Q: What does transition-state theory on RPBE with r²SCAN+rVV10's prefactor give for a single Cu adatom on a pseudomorphic Cu monolayer on Mo(110) (remark: not checked against measurements; it's partly embedded in the top layer; the added element's arrangement is assumed; the prefactor is assumed, and may be tenfold off)?
A: The exchange rate per path with a surface atom at 25 °C is 8.6e+07 s⁻¹, the exchange rate per path with a surface atom at 100 °C is 7.7e+08 s⁻¹, the exchange rate per path with a surface atom at 250 °C is 9.3e+09 s⁻¹ and the exchange rate per path with a surface atom at 400 °C is 3.7e+10 s⁻¹.

Q: What does ωB97M-V/SMD//B3LYP-D4 give for the reaction H2O + Si(OH)3(OAs(OH)2) → As(OH)3 + Si(OH)4 in aqueous solution (solutes in molecular (undissociated) form, 1 M in pure water, implicit solvation only) (remark: checked against only a few measurements)?
A: The free energy of reaction ΔGr (T = 25 °C) is -7.1 kJ/mol and the ΔrE (electronic) is 17.4 kJ/mol.

Q: What does rev-vdW-DF2 give for the (100) facet of δ-Ni2Si (b < a < c setting), Ni-terminated, with adsorbed NO (surface cell area 1.05 nm²) (remark: not checked against measurements; the surface itself rearranges)?
A: The mean adsorption energy (per adsorbate, negative for favorable adsorption) at a surface density of 11.5 nm⁻² is -1.57 eV and the mean adsorption energy (per adsorbate, negative for favorable adsorption) at a surface density of 13.4 nm⁻² is -1.45 eV.

Q: What does CCSD(T)//PBE0-D3(BJ) give for the gas-phase reaction ZnH(NEtMe) → Zn + HNEtMe (remark: not checked against measurements)?
A: The one-step activation enthalpy at 298 K is 234.4 kJ/mol.

Q: What does transition-state theory on ωB97M-V//r²SCAN+rVV10 give for the reaction O-H* + Ru(dmbd)(CO)3 → O-Ru(CO)3(dmbd·H)* (Ru(dmbd)(CO)3 = tricarbonyl(2,3-dimethylbutadiene)ruthenium) at a full inhibitor layer of trimethoxy(propyl)silane (bound by Si(nPr)(OMe)3 + H* → SiC5H13O2* + CH4O; 2.8 per nm²) on amorphous SiO2 with 4.1 OH per nm² (1.45 nm² cell, gas at 10 Pa) (remark: not checked against measurements; from a constrained structure, not a true saddle; one patch of a glass that a learned potential made; the slab has a lower form; with estimated vibrations)?
A: The log10[k(250 °C)/s⁻¹] for the adsorbed precursor state reacting is -39.7.

Task: estimate the r²SCAN+rVV10 result for tetragonal (P42/nmc) Hf0.5Zr0.5O2 co-doped with La on 6.25% and Ga on 6.25% of the cation sites, with compensating vacancies on 3.12% of the O sites (cell and ions relaxed to zero stress, single Hf14Zr14La2Ga2O62 SQS cell).
Answer: volume per cation site 33.74 Å^3

Q: What does PBEsol ΔSCF on r²SCAN+rVV10 geometries give for an O atom (bonded to C, and to Si of the surface) of intact adsorbed COS on clean Si-Co-Si trilayer-terminated CoSi2(111) (adsorption density 0.91 nm⁻²) (remark: not checked against measurements; at best metastable, as a reacted form is lower)?
A: The O 1s CLS vs. C-bonded O in gas-phase COS (WF of the adsorbate-free surface added) is -3.50 eV.

Task: estimate the HSE06 on r²SCAN geometries result for an O atom (bonded to 2 In and 1 Zn; to 3 In and 1 Zn without the defect; 2.72 Å from the defect) at interstitial H (charge -1; as a hydroxyl; nearest metals Zn at 2.5 Å, In at 2.5 Å, In at 2.7 Å, Zn at 2.7 Å and Zn at 2.8 Å) in InGaZnO4 (amorphous, quench rate = 270 K/ps) (remark: such values missed their lab check; a learned potential made the glass; the structure isn't a minimum in HSE06; it may ionize in a larger cell; metals trap two of the electrons, and in HSE06 such forms are almost never as stable as charge +1; includes a lasting rearrangement of the glass; the sign means little, as η is near 1).
Answer: ¹⁷O C_Q -3.13 MHz